First-principles data

InAlO3 (P63/mmc) by r2SCAN+rVV10, at 300 K with vibrations -> r2SCAN volume at 300 K including vibrational effects 10.90 Å³ per atom
V2WO6 (P42/mnm) by r2SCAN+U with the gap of HSE06, with independent particles -> k_film(193 nm) 1.39, film RI at 193 nm 2.12
Mg2AuIn (P4/mmm) by r2SCAN -> modulus of rigidity (G) 17 GPa, Young's modulus E 46 GPa
Nb3VO5 (P21/m) by r2SCAN+U -> ΔHf -2.26 eV per atom
Ba2Sn3O8 (C2/m), (110) surface by r2SCAN -> specific surface energy 0.86 J m⁻²
V2Ir2Ge7Si2 (Imm2) by HSE06 -> ΔHf -0.29 eV per atom
GeTa8TeO25 (I-4) by HSE06 -> volume per atom 13.3 Å³ per atom
LiNi2Si (Fm-3m), (210) facet, spin polarisation off by r2SCAN -> specific surface energy 1.77 J m⁻²